formula; symmetry; case; theory; remark; result
H2O2(ads) → OOH(ads) + H(ads) on Rh(111) with 1.3 nm⁻² of preadsorbed hexafluoroacetylacetonate; -; 1.57 nm² cell, hfac: hexafluoroacetylacetonate; optB88-vdW//rev-vdW-DF2; "the same calculation in rev-vdW-DF2 missed its lab check on clean surfaces' barriers; only an estimate, as no saddle converged; a reactant or product has no intact minimum; the clean surface's value is doubtful; the clean surface's cell may differ in width"; difference in gas-referenced transition-state energy between the covered and clean surfaces (covered − clean) 0.08 eV
the aqueous reaction H5FO9Si6 (SMILES F[Si]12O[SiH]3O[SiH]4O[SiH](O3)O[SiH](O[SiH](O4)O1)O2) + H2O → H7FO10Si6 (SMILES O[SiH]1O[SiH]2O[SiH](O1)O[SiH]1O[SiH](O2)O[Si](O)(F)O1); -; undissociated molecules at 1 mol/L in pure water, no explicit solvent; DLPNO-CCSD(T)/CBS//B3LYP-D4 plus ωB97M-V/SMD solvation; checked against only a few measurements; reaction free energy at 25 °C 9.4 kJ mol⁻¹
free-standing GaN(110) film, zinc blende (F-43m), 10 cation layers; -; 4.5 × 4.5 × 4.5 Å cell setting, 2×2 lateral supercell, uptake of 3 H2O per 57 Å² of each surface; one-shot HSE06 on r2SCAN+rVV10 orbitals and geometries; "this method missed its lab check; sensitive to the arrangement of H; the k-mesh can miss a band edge"; average bulk-referenced IP of the two surfaces 6.45 eV
bixbyite indium sesquioxide; -; N interstitial, net magnetization 1 μB (q = +4), 0 μB (q = +3), metastable geometry for q = +3; HSE06 + one-dimensional multiphonon theory; "the same atoms are lower as another defect; from an extrapolated curve; near or past the s-wave limit, so it only shows fast capture; such values missed their lab check badly, and real capture can be far faster"; "σ_n (direct multiphonon, 300 K, q = +4) 2.1e-13 cm²; σ_n (direct multiphonon, 150 K, q = +4) 2.7e-13 cm²; σ_n (direct multiphonon, 450 K, q = +4) 1.8e-13 cm²; electron capture coefficient C_n at 300 K by direct multiphonon capture, initial charge state +4 5.3e-06 cm³/s; E_a of the electron capture cross section around 300 K, defect initially in charge state +4 -0.01 eV"
θ-aluminium oxide; -; substitutional Hf on the Al site complexed with substitutional Si on the Al site, lowest formation energy configuration for each q; DD-r2SCAN; not checked against measurements; "ε(-/2-) − E_v 7.70 eV; ∂(ε(-1/-2) − E_VBM)/∂P 10 meV/GPa; pressure coefficient of the (-1/-2) transition level relative to the conduction band, as depth below the CBM 36 meV/GPa"
amorphous oxide with a metal composition of In:Ga:Zn = 2:1:2; -; "O atom (bonded to 1 Ga and 2 Zn; 3.48 Å from the defect) at an O vacancy with one H 3.5 Å away (charge -1; as H on metal; the missing O was bonded to 1 In, 1 Ga and 1 Zn; the metals nearest to the vacant site are Zn at 1.7 Å, In at 1.9 Å, In at 2.4 Å, Zn at 3.3 Å and In at 3.4 Å)"; r²SCAN; "such values missed their lab check; a learned potential made the glass; it may ionize in a larger cell; metals trap two of the electrons, and in HSE06 such forms are almost never as stable as charge +1"; "¹⁷O quadrupole coupling C_Q (eQV_zz/h) 4.56 MHz; quadrupole asymmetry parameter η 0.28"
a 6-atom Bi cluster on a free monolayer of MoS2, with one top S in 16 missing; -; lowest flat-lying form; r2SCAN+rVV10; the flat form isn't level; "minimum Bi–Bi distance within the cluster 2.86 Å; distance to the nearest surface S atom 2.86 Å; q_B(cluster) 0.86 e; m_s of the cluster (Hirshfeld, net) 0.7 Bohr magnetons; cluster adhesion energy referenced to the unrelaxed gas-phase cluster in its supported shape (positive means bound) 1.89 eV"
iridium monosilicide; Pnma; Ge interstitial; RPBE on r2SCAN geometries; "not checked against measurements; a lower, disordered structure isn't counted; it pushes an atom of Si off its site"; E_sol(Ge) vs. bulk Ge 2.33 eV
INT3 of Si-O bond cleavage in the Si(OH)3-OSi(OH)3 cluster model of SiO2 by HF in aqueous solution; -; "1 further explicit water, etchant at 1 mol/L, associative path; at this point: adduct"; ωB97M-V/SMD//B3LYP-D4; -; "Wiberg bond order between the central Si and the leaving O 0.32; charge of the central Si in Knizia's intrinsic atomic orbital scheme 1.94 e; IAO charge q(O) of the leaving atom -0.86 e; WBI(Si–F, new bond) 0.54"
amorphous HfO2 on amorphous InGa3Zn2O8; -; "O atom (bonded to 3 Hf at 2.02 to 2.29 Å; 2.1 Å from the defect's centre; 5.6 Å into the amorphous HfO2 from the other interface) at an O vacancy (charge +2; 5.8 Å into the amorphous HfO2 from the interface) in a stack"; r2SCAN ΔSCF on HSE06 geometries; "atoms' shifts narrowly missed their lab check; one small model of the interface"; O 1s CLS vs. the same atom with the defect absent 0.57 eV
vacancy-compensated La-doped Zn0.67Mg0.33O in the layered hexagonal phase, kept flat, with 4.17% La and 2.08% vacancies per cation site; -; 0 GPa, Zn29Mg16La2O48 quasirandom supercell, single configuration; r2SCAN+rVV10; -; "effective coordination number around O 4.4; average bond distance of O to its bonded neighbors 2.039 Å"
β-Si3N4(0001) functionalized with NH2 at 6.0/nm² and NH at 6.0/nm²; -; "band of the rock of CH2 bonded to C and N (mixed with the rock of CH3 bonded to C; one mode per cell) at the reacting site after the step N-H* + Hf(NEtMe)4 → N-Hf(NEtMe)3* + HNEtMe, simulation cell of 1.5 nm²"; r2SCAN+rVV10; "not checked against measurements; the product may have lower forms"; IR intensity per cell from the dynamic dipole normal to the surface 0.1 km/mol